Simulation summary

Ba8Te2SeSI4 [#71]; PET-OMAD-S (machine-learned potential); polycrystalline shear wave velocity 1.703 km s⁻¹; Debye characteristic temperature from elastic data 168.2 K
YIr2O6, (11-20) film, about 10 Å thick (on the ordered crystal's own axes), with C for the outermost O; r2SCAN; work function φ 5.46 eV
CsCl-type CaPd [Pm-3m]; vdW-DF3-opt2; electronic DOS in a window of about ±0.4 eV centered on the Fermi energy 0.371 states/eV per atom
HfGeS [#129]; HSE06; calculated energy gap between occupied and unoccupied states 0.000 eV
(010)-oriented LaYCo2 surface [#38], t_film = 6.0 Å; r2SCAN; work function φ 3.09 eV
BeHgS2 [#122], Ag replacing Be, substituted fraction x = 1/8; mBJ (remark: doubtful); M_tot per cell 1 μ_B
Bi2SSe2 [Pnma], (001) surface, 11.5 Å film; HSE06; electron affinity 4.10 eV
Nb2FePtSn2 [#43]; r2SCAN; a 8.651 Å; unit-cell parameter b 8.652 Å; unit-cell edge length c 12.12 Å
Cu3Au-type PtNi3, Bi replacing Pt, substituted fraction x = 1/8; mBEEF; electronic DOS in a window of about ±0.4 eV centered on the Fermi energy 0.741 states/eV per atom; spin polarisation near the Fermi level -60.46 %; maximum spin magnetic moment on a single atom 0.945 μ_B
(001)-oriented Pd3CuZn surface [#63], t_film = 8.1 Å; r2SCAN; average nearest-neighbor distance 2.551 Å; extent of the slab's atomic coordinates along the surface normal 6.154 Å; minimum nearest-neighbour distance 2.514 Å
Y2OsNiSi3Ge [Pm]; PBEsol; electronic DOS in a window of about ±0.4 eV centered on the Fermi energy 0.470 states/eV per atom; mixing energy relative to Y2OsNiGe4 and Y2OsNiSi4 in the Amm2 structure -27.07 meV atom⁻¹
Hf2ZrS4Se2 [#1], Sc replacing Zr, substituted fraction x = 1/4; HSE06+D3(BJ); energy of substitution 0.50 eV
WPd3Cu2 [#123]; PBEsol; electronic DOS in a window of about ±0.2 eV centered on the Fermi energy 0.571 states/eV per atom; isotropic shear modulus μ (Hill approximation) 81.68 GPa; E_VRH 217.0 GPa; elastic stiffness constant C11 337.9 GPa; elastic stiffness constant C12 123.6 GPa; elastic stiffness constant C13 185.1 GPa
ZrTiN2 [P-3m1]; LDA; electronic DOS in a window of about ±0.4 eV centered on the Fermi energy 0.371 states/eV per atom
CaLaAuCu [#216]; r2SCAN; electronic DOS in a window of about ±0.4 eV centered on the Fermi energy 0.651 states/eV per atom
CaLa2Cu2O6 [I4/mmm], (101) surface, 3.7 Å film; PBEsol; work function φ 5.01 eV
CsCaAt3 [#63]; HSE06; calculated largest gap near E_F 3.602 eV; calculated energy gap between occupied and unoccupied states 3.602 eV
Sn2InSbTe5 [#36], two-dimensional structure, number of layers: 1; HSE06; calculated bandgap 0.99 eV
BaBi4O6Cl2 [#139], Br replacing Cl, substituted fraction x = 1/4; HSE06+D3(BJ) (remark: doubtful: it includes the strain energy of another functional's geometry); energy of substitution 0.22 eV
Pt12GaPbAl2 [#139]; revTPSS; electronic DOS in a window of about ±0.4 eV centered on the Fermi energy 0.529 states/eV per atom; mixing energy relative to Pt6PbAl and Pt6GaAl in the P4/mmm structure 11.33 meV atom⁻¹
WPt9In2 [#123], Zn replacing Pt (site 1 of 4), 5.56% Zn-doped; LDA; electronic DOS in a window of about ±0.4 eV centered on the Fermi energy 0.528 states/eV per atom
ScZrP2 [P4/mmm], (110) surface, 5.2 Å film; PBEsol; surface formation energy 0.94 J/m2
ScPdP [#62]; MACE-MPA-0 (machine-learned potential); atomic volume 16.0 A^3/atom
(101)-oriented BeAg2I4 surface [#121], t_film = 16.7 Å; PBEsol; surface formation energy 0.11 J/m2
LiH2AsOF6 [Imma], Mn substituting for Li, 1 in 4; r2SCAN+rVV10; calculated largest gap near E_F 1.125 eV; calculated energy gap between occupied and unoccupied states 0.735 eV
SbSeCl [#11], two-dimensional structure, number of layers: 3; HSE06+D3(BJ); calculated bandgap 1.53 eV
Na2MnSnO4 [#10], neutral O monovacancy (next to 1 Mn, 3 Na and 2 Sn), 32 atoms per supercell; PBEsol+DMFT; largest paramagnetic-state d-shell local moment at long times 4.811 μ_B; max. instantaneous d moment 4.831 μ_B
Pb2CdS3 [#71]; PBEsol; polycrystalline shear wave velocity 1.949 km s⁻¹; Debye characteristic temperature from elastic data 226.1 K
Sc3ZnN [Imma], neutral Zn-on-N antisite, 30-atom cell, from the pure elements; PBEsol; E_form 8.08 eV
GaAl5 [P-3m1]; TM; electronic DOS in a window of about ±0.4 eV centered on the Fermi energy 0.406 states/eV per atom
BaMnN3, (100) film, about 8 Å thick (on the ordered crystal's own axes); HISS; work function φ 3.54 eV
(110)-oriented Sr2Ca surface [#139], t_film = 11.6 Å; HSE06 (remark: doubtful: it includes the strain energy of another functional's geometry); surface formation energy 0.36 J/m2